Computed values

InSb, neutral antimony self-interstitial (Sb_i), 32-site supercell, μ_Sb at the Sb-rich limit; LDA; formation energy 2.43 eV
Rb4GaVF12 (P-3m1), neutral F vacancy (1-fold site), 36-atom cell, from the pure elements; r²SCAN (remark: doubtful: it includes the strain energy of another functional's geometry); formation energy 2.98 eV
GaSb, neutral vacancy on the antimony sublattice (VSb), 32-site supercell, μ_Sb at the Sb-rich limit; vdW-DF-cx (remark: doubtful: it includes the strain energy of another functional's geometry); formation energy 2.58 eV
Bi3Te2Se (P3m1, no. 156), neutral selenium on the bismuth site (SeBi) (site 6 of 6), vs. pure elements, 36 atoms/cell; optB88-vdW (remark: doubtful: it includes the strain energy of another functional's geometry); formation energy -0.19 eV
Y2Sc3InN6 (Pm, no. 6), neutral vacancy on the scandium sublattice (VSc) (site 3 of 3), vs. pure elements, 36 atoms/cell; r²SCAN (remark: doubtful: it includes the strain energy of another functional's geometry); formation energy 9.97 eV
W2MoS5Se, neutral sulfur on the tungsten site (SW) (next to 5 S and 1 Se) in a sheet, vs. pure elements, 27 atoms/cell; PBE; formation energy 5.75 eV
InGa2Al3As6 (Pm, no. 6), neutral vacancy on the arsenic sublattice (VAs) (site 5 of 6), vs. pure elements, 24 atoms/cell; MACE-MPA-0+D3(BJ) (machine-learned potential); formation energy 1.99 eV
perovskite KNiF3 (Pm-3m, no. 221), neutral vacancy on the fluorine sublattice (VF), vs. pure elements, 40 atoms/cell; r²SCAN+rVV10 (remark: doubtful); formation energy 5.84 eV
BiSb3Se3Te3 (P1), neutral Te vacancy (next to 1 Bi and 2 Sb), 30-atom cell, from the pure elements; MACE-MPA-0+D3(BJ) (machine-learned potential); formation energy 1.14 eV
InGaAlAs3 (Cm, no. 8), neutral vacancy on the arsenic sublattice (VAs) (next to 2 Al and 2 In), vs. pure elements, 36 atoms/cell; PBEsol+D3(BJ) (remark: doubtful: it includes the strain energy of another functional's geometry); formation energy 2.69 eV
GeSi9 (Cm), neutral Si vacancy (site 1 of 9), 30-atom cell, Ge-rich; PBE (remark: doubtful); formation energy 2.54 eV
Sn2ZnO3, neutral tin on the zinc site (SnZn) in a sheet, vs. pure elements, 36 atoms/cell; SevenNet-l3i5 (machine-learned potential) (remark: doubtful: it relaxed to a cell whose proportions differ from the given one's by over 8%); formation energy -0.14 eV
WSiC2 (P63mc), neutral Si-on-C antisite (3-fold site), 32-atom cell, from the pure elements; MACE-MPA-0 (machine-learned potential); formation energy 2.27 eV
MgCdSe2 (R3m, no. 160), neutral cadmium on the magnesium site (CdMg), vs. pure elements, 28 atoms/cell; r²SCAN; formation energy 1.40 eV
rhombohedral MoS2, neutral molybdenum on the sulfur site (MoS) (site 2 of 2), -1% biaxial (0001) strain, 36-atom supercell, Mo-rich conditions; PET-OMat-S (machine-learned potential) (remark: doubtful: it includes the strain energy of another functional's geometry); formation energy 3.02 eV
Cd2SSe (P-4m2, no. 115), neutral sulfur on the selenium site (SSe), vs. pure elements, 32 atoms/cell; PET-OMat-S (machine-learned potential); formation energy -0.05 eV
IrCu5Al6 (Pmmm, no. 47), neutral vacancy on the copper sublattice (VCu) (next to 8 Al), vs. pure elements, 24 atoms/cell; LDA (remark: doubtful: it includes the strain energy of another functional's geometry); formation energy 0.33 eV
LiAlO2 (P41212, no. 92), neutral aluminum self-interstitial (Al_i), vs. pure elements, 32 atoms/cell; MACE-MPA-0 (machine-learned potential); formation energy 4.07 eV
PdSe2 (Pa-3, no. 205), neutral vacancy on the selenium sublattice (VSe), 24-site supercell, μ_Pd at the Pd-rich limit; PBE; formation energy 0.58 eV
Ga3Al3N5P (P3m1), neutral N vacancy (site 5 of 5), 36-atom cell, from the pure elements; PET-OMAD-S (machine-learned potential); formation energy 3.03 eV
HfZrNb2O8 (Pm, no. 6), neutral vacancy on the oxygen sublattice (VO) (next to 3 Nb and 1 Zr), vs. pure elements, 24 atoms/cell; PBEsol; formation energy 5.20 eV
Mg3ZnO4 (Pm, no. 6), neutral vacancy on the oxygen sublattice (VO) (site 3 of 4), vs. pure elements, 32 atoms/cell; WC (remark: doubtful: it includes the strain energy of another functional's geometry); formation energy 6.12 eV
B6P (R-3m, no. 166), neutral vacancy on the phosphorus sublattice (VP), 28-site supercell, μ_P at the P-rich limit; r²SCAN (remark: doubtful: it includes the strain energy of another functional's geometry); formation energy 6.64 eV
Al3NP2 (C222, no. 21), neutral interstitial copper (Cu_i), vs. pure elements, 24 atoms/cell; PBE (remark: doubtful: it includes the strain energy of another functional's geometry); formation energy 0.97 eV